First-principles data

r2SCAN+rVV10 predicts that sodium magnesium uranium telluride (Na3Mg2UTe6) [C2/m, #12] has a net spin moment of 0.00 μB per atom.
r2SCAN meta-GGA predicts that niobium manganese silicide (Nb2MnSi2) [C2/m, #12] has a net spin moment of 0.00 μB per atom.
r2SCAN meta-GGA predicts that FePt2Al4 [R-3m] has a net spin moment of 0.00 μB per atom.
r2SCAN meta-GGA predicts that cobalt vanadium germanide (Co2VGe) [P63/mmc, #194] has a net spin moment of 0.00 μB per atom.
r2SCAN+rVV10 predicts that sodium lanthanum cerium selenide (Na3LaCe2Se6) [C2/m, #12] has a net spin moment of 0.00 μB per atom.
r2SCAN+rVV10 predicts that actinium plutonium telluride (AcPuTe2) [R-3m, #166] has a net spin moment of 1.47 μB per atom.
r2SCAN meta-GGA predicts that the La-Mn-Al-Sn compound La3MnAl3Sn2 [P-62m, #189] has a net spin moment of 0.00 μB per atom.
r2SCAN+U gives barium bismuth nickel oxide (Ba4Bi3NiO12) [Im-3m, #229] a net spin moment of 0.00 μB per atom.
r2SCAN meta-GGA gives the Ti-Ag-Bi compound Ti6AgBi [Amm2, #38] a net spin moment of 0.00 μB per atom.
r2SCAN+U gives thallium actinium neptunium oxide (Tl4AcNp3O12) [C2/m, #12] a net spin moment of 0.00 μB per atom.
r2SCAN meta-GGA predicts that RbCoNbSe3 [P21/m] has a net spin moment of 0.00 μB per atom.
r2SCAN meta-GGA predicts that Na2MgPaS4 [P2/m] has a net spin moment of 0.00 μB per atom.